First-principles data

LaPtCuGe2 (P4/nmm) | DFT-r2SCAN | bulk modulus B 117 GPa
CuGdO2 (R-3m, No. 166) | DFT-r2SCAN (remark: with a gain too small to trust) | modulation period of the spiral spin structure 11 Å | angle away from parallel or antiparallel alignment for the spiral's nearest rotating spins 61 degrees | turn angle per unit length of the magnetic spiral 329 ° per nm
La2NiGa (P21/m), (001) surface, no spin | r2SCAN+rVV10 | E_vac − E_F 2.4 eV
Li2O (Pnma) | DFT-r2SCAN | total magnetic moment per atom 0.0 Bohr magnetons per atom
ordered HgSe0.75S0.25 (Pmn21, No. 31) | r2SCAN+rVV10 | total magnetic moment per atom 0.0 Bohr magnetons per atom
Sb2Se5 (Fdd2) | diffusion Monte Carlo on cohesion (with LDA's fixed nodes) | diffusion Monte Carlo cohesive energy 2.67 eV/atom
(10-17) CaNaBr3 surface (R-3, No. 148) | DFT-r2SCAN | specific surface energy 0.2 J/m^2
Co3MnB4 (Pm, No. 6) | DFT-r2SCAN | G-modulus 143 GPa | elastic modulus (E) 363 GPa
Nb2TaC2 (R-3m, No. 166) | DFT-r2SCAN | total magnetic moment per atom 0.0 Bohr magnetons per atom
PdSeS (P212121, No. 19) | r2SCAN+rVV10 | total magnetic moment per atom 0.0 Bohr magnetons per atom
Ti5Te8 (C2/m, No. 12) | r2SCAN+rVV10 | E_form -0.9 eV/atom
(012) Cu3Ti surface (Pmmn, No. 59) | DFT-r2SCAN | E_vac − E_F 4.7 eV
potassium pertechnetate (P21/c, No. 14) | DFT-HSE06 | theoretical smallest direct band-gap energy E_g,dir 4.99 eV
Pd3PtCu6 (P21/m) | DFT-r2SCAN | bulk modulus B 179 GPa
MoLi6N4 (P42/nmc, No. 137) | r2SCAN+rVV10 | bulk modulus B 91 GPa
InCo3C (Pm-3m, No. 221) | DFT-r2SCAN | theoretical band gap 0.0 eV
(11-2) SnI2Br2 surface (C2/c, No. 15) | r2SCAN+rVV10 | specific surface energy 0.1 J/m^2
AgCuHgSnTe4 (I-4) | r2SCAN+rVV10 | ρ 6.61 g/cc | signed distance to the hull of all other phases (positive above) 10 meV/atom | cohesive energy 2.85 eV/atom
phosphorus oxybromide (Pnma, No. 62) | HSE06+D3 | total magnetic moment per atom 0.0 Bohr magnetons per atom
(102) HgMgSi2As4 surface (I-4, No. 82) | DFT-r2SCAN | specific surface energy 0.7 J/m^2
(130) OsMgO4 surface (Cmmm, No. 65) | DFT-r2SCAN (remark: may be polar) | specific surface energy 1.1 J/m^2
TaGe (Pnma, No. 62) | DFT-r2SCAN | excess of occupied over unoccupied states in the immediate vicinity of E_F -6.1 % | DOS on the side of E_F with fewer states 0.60 per eV per atom
RuCoSrO5 (P21/c, No. 14) | DFT-HSE06 | E_form -1.6 eV/atom
Fe2Al9 (P21/c) | DFT-r2SCAN | G-modulus 64 GPa | elastic modulus (E) 159 GPa
Mg4Pd3Cu (R-3m) | DFT-r2SCAN | ρ 6.37 g/cc | signed distance to the hull of all other phases (positive above) 20 meV/atom | cohesive energy 3.43 eV/atom | N(E_F) 0.33 per eV per atom
(100) Fe5Si2B surface (I4/mcm, No. 140) | DFT-r2SCAN | E_vac − E_F 4.6 eV
Mn3NiY4O12 (P-1, No. 2) | r2SCANh | total magnetic moment per atom 0.7 Bohr magnetons per atom
monoclinic aluminum niobate | r2SCAN, at 300 K with vibrations | vibrationally corrected r²SCAN volume at 300 K 11.85 Å³/atom
barium magnesium fluoride (C2/c, No. 15) | the RPA on formation and cohesion (on r2SCAN's orbitals) | RPA atomization energy per atom 4.93 eV/atom | E_f (RPA) -3.92 eV/atom
ilmenite-type NiMnO3 (R-3) | the RPA on the spins' coupling (on r2SCAN+U's orbitals) | FM stabilisation energy in the random-phase approximation (RPA) -95 meV per magnetic atom
FeCuO3 (Pmma, No. 51) | r2SCAN+U | cell volume per atom 11 Å³/atom
YZr4O9 (P1) | DFT-r2SCAN (remark: the magnetic order is undecided) | total magnetic moment per atom 0.1 Bohr magnetons per atom